La on Ti's site in a stack of monoclinic HfO2(010) between TiN(001) electrodes with 7.5 more O per nm², in the electrode's outer plane at interface 1, at a site bonded to 5 N + 1 O, 9.4×10¹³ per cm²; HSE06 (remark: one site in one model; only its sign was checked against measurements); shift of the electron barrier (positive if the effective work function rises) 0.02 eV
F_i in the amorphous HfO2 plus amorphous SiO2 stack between TiN(001) electrodes, with an excess O areal density of 1.7 nm⁻², 2.0 Å from the electrode's outer plane at interface 2 (with the amorphous SiO2), 8.6×10¹³ per cm²; HSE06 (remark: one site in one model; only its sign was checked against measurements); shift of the electron barrier (positive if the effective work function rises) 0.13 eV